Computed values

Ru5Ir [P-62m], (10-10) surface, 12.1 Å film / DFT-PBEsol / surface formation energy 3.91 J/m^2
BaZn2Sb2 [I4/mmm], Te substituting for Sb, 1 in 10 / DFT (r2SCAN) / energy of substitution -0.38 eV
Zr<sub>2</sub>NiZn<sub>3</sub> intermetallic [P6<sub>3</sub>/mmc] / BEEF-vdW / calculated band gap 0.00 eV
Ca<sub>2</sub>LaAgF<sub>8</sub> (calcium lanthanum silver fluoride) [I4/mmm], neutral Ag-on-Ca antisite, calculated in a cell of 24 atoms / DFT-PBEsol / calculated widest gap in the density of states around E<sub>F</sub> 3.370 eV / calculated ε(lowest unoccupied) − ε(highest occupied) 0.000 eV
K<sub>2</sub>NiF<sub>6</sub> (potassium nickel fluoride) [Fm-3m], (110) face, 5.7 Å thick film / hybrid DFT (HSE06) / mean NN distance 1.977 Å / separation of the film's two opposite outermost atomic planes 5.051 Å / smallest interatomic separation 1.758 Å
ordered ZrTa<sub>0.5</sub>Nb<sub>0.5</sub>Te<sub>4</sub> [P-3m1], neutral Te vacancy (site 3 of 4), calculated in a cell of 36 atoms / rVV10 / density of states within about 0.4 eV of the Fermi energy 0.614 states/eV per atom
TaNbO<sub>5</sub> (tantalum niobium oxide) [C2] / N12-SX / calculated widest gap in the density of states around E<sub>F</sub> 4.517 eV / calculated ε(lowest unoccupied) − ε(highest occupied) 4.517 eV
LaMnF<sub>5</sub> (lanthanum manganese fluoride) [C2/c], Mn-site Cr, site fraction 1/4 / DFT-PBEsol (remark: not the ground state) / calculated widest gap in the density of states around E<sub>F</sub> 0.843 eV / calculated ε(lowest unoccupied) − ε(highest occupied) 0.843 eV
AsP<sub>2</sub>S<sub>6</sub> [P-31m] / HSE06+D3(BJ) (remark: doubtful: it includes the strain energy of another functional's geometry) / alloy formation enthalpy from the P-3m1 parent compounds AsS<sub>2</sub> and PS<sub>2</sub> -23.15 meV/atom
LaRhAl<sub>11</sub> intermetallic [P-1], neutral Rh interstitial, pure-element reservoirs, 26-atom supercell / r2SCAN-L (remark: doubtful: it includes the strain energy of another functional's geometry) / defect formation energy -0.54 eV
Zr<sub>4</sub>In<sub>2</sub>N (zirconium indium nitride) [I4<sub>1</sub>/amd], Zr-site Ta (14-fold site), site fraction 1/16 / DFT (r2SCAN) / density of states within about 0.4 eV of the Fermi energy 0.558 states/eV per atom
CuFeSb (copper iron antimonide), (100)-oriented slab, thickness ≈ 8 Å, Mn substituted for the outermost Cu / PBEsol+DMFT / calculated band gap 0.00 eV
Cs<sub>2</sub>TlMnCl<sub>6</sub> (cesium thallium manganese chloride), (110)-oriented slab, about 8 Å thick, orientation given in the ordered crystal's axes, with bromine in place of the outermost chlorine / HSEsol / calculated band gap 0.00 eV
TiTaNbRu<sub>3</sub> intermetallic [P4mm], neutral Ta-on-Ru antisite (next to 4 Nb, 5 Ru and 4 Ta), calculated in a cell of 24 atoms / DFT (r2SCAN) / mean outward relaxation of the nearest neighbours around the defect 0.009 Å / maximum change in position of a host atom 0.083 Å
Y<sub>2</sub>Ge<sub>3</sub> (yttrium germanide) [Immm], (001) face, 8.3 Å thick film / DFT-PBEsol / vacuum work function 2.37 eV
ordered WSnS<sub>3.5</sub>Se<sub>0.5</sub> [Cm], neutral S vacancy (site 2 of 5), pure-element reservoirs, 36-atom supercell / hybrid DFT (HSE06) (remark: doubtful: it includes the strain energy of another functional's geometry) / defect formation energy 0.91 eV
Ga<sub>4</sub>BP<sub>4</sub>Sb [R3m] / hybrid DFT (HSE06) / density of states within about 0.2 eV of the Fermi energy 0.040 states/eV per atom
Y2FeAl6 [Fm-3m] / DFT (r2SCAN) (remark: doubtful) / polycrystalline transverse sound velocity 2.994 km/s / θ<sub>D</sub> from elastic constants 377.4 K
Ti<sub>2</sub>VSn intermetallic [P4/mmm], (110) face, 9.3 Å thick film / DFT (r2SCAN) / density of states within about 0.2 eV of the Fermi energy 1.249 states/eV per atom
fergusonite LuNbO<sub>4</sub> [C2/c], O-site P (4-fold site), with 3.12% phosphorus / hybrid DFT (HSE06) / a 7.021 Å / unit cell dimension b 11.01 Å / c 5.058 Å / avg. dopant–NN distance 2.331 Å / change in average atomic volume 3.193 %
In<sub>4</sub>Au<sub>3</sub>SnBi intermetallic [P3m1], In-site Ge (site 4 of 4), site fraction 1/16 / AM05 / density of states within about 0.4 eV of the Fermi energy 0.365 states/eV per atom
SrMgIrGe<sub>2</sub> (strontium magnesium iridium germanide) [I-4m2], neutral Ir vacancy, calculated in a cell of 25 atoms / DFT (r2SCAN) / mean outward relaxation of the nearest neighbours around the defect 0.237 Å / maximum change in position of a host atom 0.239 Å
ZrTeSe<sub>4</sub> [C2/m] / rev-vdW-DF2 / calculated min. direct gap 0.637 eV
Ge<sub>3</sub>C, (11-20)-oriented slab, approximately 7 Å thick, {110} in cubic notation, with tin replacing the outermost germanium / DFT-PBEsol / calculated band gap 0.00 eV